Calculated properties

r2SCAN+rVV10 gives In_Bi defect in a free-standing BiOCl monolayer a most stable charge with Fermi level in mid gap of 0.00 e.
LDA predicts that wurtzite Al₀.₆₇Sc₀.₃₃N with substitutional Si (8.33% of cations) and substitutional C (8.33% of anions) (stress-free, Al₂₈Sc₁₆Si₄C₄N₄₄ SQS supercell, one configuration) (remark: not checked against measurements) has a lattice constant a of 3.252 Å and a lattice constant c of 4.877 Å.
r2SCAN+rVV10 gives one Xe atom in a-SiC:H (42 at.% H, Si₄₀C₄₄H₆₀) (transition structure at the bottleneck site of one cell, centred 1.31 Å from the nearest atom of the original gas-free glass, encircled by 10 Si and 10 C ring atoms, nearest contact xenon to hydrogen at 2.27 Å) (remark: the glass is a bond-switching model) a Bader charge of Xe of 0.05 e, a largest displacement of an atom of the glass of 1.82 Å and a strain energy of the glass of 2.35 eV.
transition-state theory on PBE0-D3(BJ) predicts that the gas-phase reaction SnH3(OtBu) → SnH2 + tBuOH (remark: not checked against measurements) has a log10 of the high-pressure rate constant in s⁻¹ (200 °C) of -7.3, a log10 of the high-pressure rate constant in s⁻¹ (300 °C) of -3.7 and a log10 of the high-pressure rate constant in s⁻¹ (400 °C) of -1.1.
RPBE//rev-vdW-DF2 gives W(cyclo[CCHCHCHCHCH]) adsorbed on Si-terminated tetragonal WSi2(112) (remark: the same calculation in rev-vdW-DF2 missed its lab check) a formation energy (against W(s), CH4(g) and H2(g)) of 6.97 eV.
RPBE//rev-vdW-DF2 gives CHCHCHCHCHO* → CHCCHCHCHO* + H* on Mo(110) an activation barrier from the adsorbed reactant of 0.35 eV.
HSE06 (relaxed in HSE06) gives a single F-for-O substitution in an amorphous oxide with cation composition In:Ga:Zn = 1:1:2 (host O site with Ga/Zn/In/Zn neighbours originally at 1.90/2.08/2.09/2.25 Å, EF at CB minimum, w.r.t. ½F₂ and ½O₂) (remark: a learned potential made the glass; not checked against measurements; one site in one model; the ion has left its site, so it's more like an interstitial near a neutral vacancy; includes a lasting rearrangement of the glass) a formation energy (charge -1) of -0.07 eV.
rev-vdW-DF2 on r2SCAN+rVV10 geometries predicts that the reaction Hf-O + H2O → Hf-OH + H-O of one molecule with one Hf-O bond in vitreous HfO₂ (one typical reaction site, bond length 2.2 Å, first shell of the attacked Hf: 6 O, of the leaving O: 4 Hf at 99°, 102° and 105° to the bond) (remark: not checked against measurements; a learned potential made the glass; other bonds change too; the search is unsure in glasses with a metal) has an energy of the molecule beside the bond before it reacts (relative to the free gas and the empty glass) of -1.09 eV.
transition-state theory on r2SCAN+rVV10 gives the reaction HfI4 → HfI3* + I* on clean Pt(111) (cell footprint 1.07 nm², gas pressure set to 10 Pa) (remark: this method missed its lab check on sticking probabilities; its electronic state is in doubt; the product can fall back, so it assumes a further step that takes 1 s) a log10 of the net rate per site in s⁻¹, ignoring competing reactions (150 °C) of 3.2, a log10 of the net rate per site in s⁻¹, ignoring competing reactions (250 °C) of 2.5, a log10 of the net rate per site in s⁻¹, ignoring competing reactions (350 °C) of 2.1 and a log10 of the net rate per site in s⁻¹, ignoring competing reactions (450 °C) of 1.8.
DD-PBE0 gives H at an interstitial site in amorphous In-Ga-Zn oxide (In:Ga:Zn = 5:1:6 at. ratio) (Δμ = 0 relative to ½H₂, EF = CBM, sample 3 with 162 atoms) (remark: a learned potential made the glass; the activation energy is too high, to judge by measurements) a lowest formation energy plus long-range migration barrier (charge +1) of 0.19 eV.
HSE gives LiIrAl₂ (Fm-3m, cubic) (remark: not checked against measurements) a product ρλ of resistivity and mean free path (constant mean free path) of 8.45 ×10⁻¹⁶ Ω m².
LDA gives vacancy-compensated Gd-doped Pca2₁ Hf₀.₅Zr₀.₅O₂, Gd on 6.25% of cation sites and vacancies on 1.56% of O sites ((111) film, -3% biaxial strain, one Hf₁₅Zr₁₅Gd₂O₆₃ SQS) (remark: not checked against measurements) a mean static permittivity (at fixed strain) of 24.1, a static permittivity normal to the film (at fixed strain) of 24.0, a mean optical permittivity of 5.28, a static permittivity along the long axis a (at fixed strain) of 19.5, a static permittivity along b (at fixed strain) of 23.9 and a static permittivity along the polar axis c (at fixed strain) of 28.8.
ωB97M-V/SMD//B3LYP-D4 with 12 explicit outer waters and a learned potential's vibrations gives the aqueous conversion of [Zn(C2H8N2)(H2O)4]²⁺ (octahedral, singlet, ligand bound by 2 amine N) to [Zn(C2H8N2)(H2O)3]²⁺ (trigonal bipyramidal, singlet, ligand bound by 2 amine N) (balanced by liquid water; ligand, in any protonation state: ethylenediamine) (remark: not checked against measurements; unsure by about 10 kJ/mol) a standard Gibbs energy change at 25 °C of 17.0 kJ/mol.
r²SCAN predicts that an In atom (with a share of the trapped electrons; neighbours O at 2.15, 2.22, 2.23 and 2.23 Å; nearest metal Ga at 2.71 Å; 5.23 Å from the defect) at an O vacancy holding one H (charge -1; as H on metal; the missing O was bonded to 2 Ga and 1 Zn; nearest metals Zn at 1.7 Å, Ga at 1.7 Å, Ga at 2.9 Å, Ga at 3.5 Å and In at 3.8 Å) in amorphous InGaZnO4 of low density (4.75 g/cm³) (remark: a learned potential made the glass; metals trap two of the electrons, and in HSE06 such forms are almost never as stable as charge +1) has a gain of s electrons in the atom's sphere (relative to the same atom without the defect) of 0.07.
RPBE//rev-vdW-DF2 gives CH₃C(C)CH₃* → CH₃C(C)CH₂* + H* on Rh(111) (remark: not checked against measurements) a reaction energy (each species adsorbed separately) of 0.20 eV.
PW6B95-D3(BJ)//ωB97X-D3(BJ) predicts that the gas-phase ligand exchange Ru(C2H5)Cp(CO)2 + SiCl4 → RuCpCl(CO)2 + SiCl3CH2CH3 (remark: not checked against measurements) has a reaction enthalpy at 298 K of -27.3 kJ/mol.
RPBE//rev-vdW-DF2 gives surface-bound CHC on the Ni-terminated (100) plane of delta-phase Ni₂Si (unit-cell axes b < a < c) (surface cell area 1.05 nm²) (remark: not checked against measurements) a mean formation energy per adsorbate (1.0 per nm², against CH4(g) and H2(g)) of 3.79 eV, a mean formation energy per adsorbate (1.9 per nm², against CH4(g) and H2(g)) of 3.87 eV, a mean formation energy per adsorbate (2.9 per nm², against CH4(g) and H2(g)) of 3.86 eV, a mean formation energy per adsorbate (3.8 per nm², against CH4(g) and H2(g)) of 3.90 eV, a mean formation energy per adsorbate (4.8 per nm², against CH4(g) and H2(g)) of 4.04 eV and a mean formation energy per adsorbate (5.7 per nm², against CH4(g) and H2(g)) of 4.12 eV.
r2SCAN+rVV10 predicts that a Mo atom (in F4H3MoN2; bonded to 4 F and N, and to N of the surface) of the adsorbed product of the step N-MoF5* + N2H4 → N-MoF4(NHNH2)* + HF (earlier: MoF6 binds at N-H and loses F as HF) on β-Si₃N₄(0001) slab terminated by 6.0 NH₂ and 6.0 NH per square nanometer of surface (at a coverage of 0.67/nm²) (remark: the product may have lower forms) has a shortest bond length Mo-F of 1.94 Å, a longest bond length Mo-F of 1.97 Å, a bond length Mo-N of 1.95 Å, a bond length Mo-N (to the surface) of 1.77 Å and a height above the adsorbate-free surface's top heavy atom of 1.5 Å.
ωB97M-V//r2SCAN+rVV10 predicts that the etch step (*Si)2(*SiH)GeH + HCl(g) → (*Si)(*SiH)GeHCl + *SiH (HCl breaking the Ge-Si back bond) on (100)-(2×1) Si₀.₅Ge₀.₅ with one H on each dimer atom (site with one Ge atom initially bonded to one H (1.54 Å) and three Si (2.40, 2.41, 2.44 Å), 1.22 nm² surface cell) (remark: r2SCAN+rVV10 missed its lab check on barriers; a lower path may exist; one random arrangement of the alloy; other bonds change too) has an activation barrier (from the adsorbed state) of 2.03 eV, a transition-state energy (relative to the separated reactants) of 1.82 eV, a reverse barrier (from an intermediate) of 0.61 eV and an overall barrier (largest rise from any state to a later one) of 2.03 eV.
rev-vdW-DF2 predicts that AlH(CH₃)₂Cl* + RhCl₂* -> Al(CH₃)₂Cl* + RhHCl₂* on Al/Rh-terminated RhAl (110) (remark: this method puts whole depositions too far uphill; a bond is so stretched that an adsorbate may be little more than its pieces) has a reaction energy (each species adsorbed separately) of 0.30 eV.
HISS gives N on O's site in amorphous In-Ga-Zn oxide (In:Ga:Zn = 1:4:1) (at an O site originally bonded to Zn at 1.96 Å, Zn at 1.98 Å, Ga at 2.02 Å, In at 2.17 Å) (remark: a learned potential made the glass; not checked against measurements, and a related check on crystals missed; a single hole may be bound too weakly; one site in one model; includes a lasting rearrangement of the glass) an effective correlation energy U of -0.61 eV.
HSE06 (partly with r2SCAN force constants) + T-matrix and Boltzmann transport predicts that a C-for-In substitution in InAs (q = +1, no scattering by free electrons or holes) (remark: the same calculation in r2SCAN missed its lab check on dopants that give free carriers; the defect's scattering is probably a little low; from a small supercell, whose images affect the defect strongly) has a lattice thermal conductivity at 300 K (1e17 defects/cm³) of 27.2 W/(m K), a lattice thermal conductivity at 300 K (1e18 defects/cm³) of 27.0 W/(m K), a lattice thermal conductivity at 300 K (1e19 defects/cm³) of 24.9 W/(m K), a lattice thermal conductivity at 300 K (1e20 defects/cm³) of 16.6 W/(m K) and a lattice thermal conductivity at 300 K (1e21 defects/cm³) of 7.30 W/(m K).
B3LYP-D4/C-PCM gives the aqueous cleavage of the Ti-O bond of Ti(OH)3-OTi(OH)3 (a cluster model of TiO2) by HBr (3 further explicit waters, etchant at 1 mol/L, its parts already together, a path on which the metal first binds the new group) (remark: this method missed its lab check; the metal has fewer neighbors than in many solids, so may react far more easily than its film; the metal may hold too few waters; ωB97M-V's barriers on metals are below measured ones; forms with a further bridge, which can be much lower, were left out) a Gibbs energy rise at 25 °C (between the two points that set ωB97M-V's barrier) of 56.5 kJ/mol.
optB88-vdW//rev-vdW-DF2 gives the reaction TiCpCl* → TiCl* + (Cp)* on Si-terminated C54-TiSi2(111) precovered with 8.8 Si per nm² (1.36 nm² cell) (remark: the same calculation in rev-vdW-DF2 missed its lab check on clean surfaces' barriers; the saddle is mainly another motion than the bond's breaking) an activation barrier from the adsorbed reactant of 1.26 eV and a reverse activation barrier from the separately adsorbed products of 0.33 eV.